First-principles data

SiMnSe4 (space group C2/m), (100) biaxial strain, ε = -0.5% by optB86b-vdW => DOS within ~0.2 eV of EF 0.255 states/eV per atom, spin polarization near EF -8.63 %, largest on-site spin moment 2.864 μ_B
FePb4 (space group P4/mcc) by PBEsol => magnetic moment 0.36 μ_B/atom
Sn2Zn3Te2O3 (space group P1) by PBEsol (remark: without LO-TO splitting) => top zone-centre optical mode 555 cm⁻¹
Ta4VMn5 (space group P4/mmm) by PET-OMat-S (machine-learned potential) => ΔEf -0.27 eV/atom
C4Br4S3 (space group P-1), (010) biaxial strain, ε = -0.75% by LDA (remark: doubtful) => hole eff. mass (directional harmonic avg.) 3.425 mₑ
ordered W0.5Mo0.5S1.5Se0.5, 2D sheet, uniaxially strained in-plane by -1%, normal to a shortest lattice vector by mTASK (remark: doubtful) => conduction band minimum below the vacuum level 3.89 eV
C7H5NO5 (space group P-1), (001) biaxial strain, ε = -0.75% by r²SCANh => calculated min. direct gap 3.437 eV
CoTaMo4 (space group Cmmm), at the lattice parameters of TiTaMo4 by r2SCAN => ⟨dNN⟩ 2.731 Å, mean Co-site bond distance (CN = 8) 2.773 Å